DFT results

compound	case	theory	remark	desorption energy (E_des) of the etch product [eV]
sixfold-coordinated site on the α-AlF₃ (01-12) surface	reaction Al(NMe2)2* + F* → Al vacancy + AlF(NMe2)2(g) at a top Al atom (originally bonded to 6 F), surface unit cell of 1.92 nm²	rev-vdW-DF2//r2SCAN+rVV10	not checked against measurements; a state may be metastable	4.29
β-phase ZrF₄(100) with a single added ZrF₄ unit	reaction Zr(CH3COO)* + 3 F* → ZrF3(CH3COO)(g) at the added Zr atom (originally bonded to 6 F), surface unit cell of 1.54 nm²	HSE06-D3(BJ)//r2SCAN+rVV10	not checked against measurements	2.35
GaF₃ (01-12) facet at its site of sixfold coordination	reaction Ga(C2H5)3* → Ga vacancy + Ga(C2H5)3(g) at a top Ga atom (originally bonded to 6 F), surface unit cell of 2.01 nm²	rev-vdW-DF2//r2SCAN+rVV10	not checked against measurements; a state may be metastable	2.72
HfF₄ (100)	reaction Hf(OH)4* → Hf vacancy + Hf(OH)4(g) at a top Hf atom (originally bonded to 6 F), surface unit cell of 1.52 nm²	HSE06-D3(BJ)//r2SCAN+rVV10	not checked against measurements	4.26
fluorinated monoclinic ZrO2(-111), with 18.0 F per nm²	reaction Zr(Me2amd)3* + F* → Zr vacancy + ZrF(Me2amd)3(g) (Me2amd = N,N'-dimethylacetamidinate) at a top Zr atom (originally bonded to 6 F; already out on the surface, 6.4 Å from its lattice site), in a rebuilt form of the surface, 1.33 nm² cell	HSE06-D3(BJ)//r2SCAN+rVV10	not checked against measurements; the surface has many rebuilt forms, and lower ones may exist; the surface is metastable, as it has a lower form	4.16
BaF₂ (111)	reaction BaI2* → Ba vacancy + BaI2(g) at a top Ba atom (originally bonded to 7 F), surface unit cell of 1.48 nm²	r2SCAN+rVV10	not checked against measurements; a state may be metastable	5.84
YF₃ (010)	reaction YBr* + 2 F* → Y vacancy + YF2Br(g) at a top Y atom (originally bonded to 8 F), surface unit cell of 1.66 nm²	HSE06-D3(BJ)//r2SCAN+rVV10	not checked against measurements	5.92
ZnF2(110)	reaction Zn(NMe3)2* + 2 F* → Zn vacancy + ZnF2(NMe3)2(g) at a top Zn atom (originally bonded to 5 F), 1.65 nm² cell	RPBE//r2SCAN+rVV10	not checked against measurements; a state may be metastable	0.74
α-PdCl2(110)	reaction Pd(DME)* + 2 Cl* → Pd vacancy + PdCl2(DME)(g) (DME = 1,2-dimethoxyethane) at a top Pd atom (originally bonded to 4 Cl), 1.55 nm² cell	r2SCAN+rVV10	not checked against measurements; a state may be metastable	3.17
ScF₃ (100) facet at its site of sixfold coordination	reaction Sc(NH3)2* + 3 F* → Sc vacancy + ScF3(NH3)2(g) at a top Sc atom (originally bonded to 6 F), surface unit cell of 1.62 nm²	RPBE//r2SCAN+rVV10	not checked against measurements; a state may be metastable; includes a rearrangement of the surface; the vacancy's form may be peculiar to r2SCAN+rVV10	2.46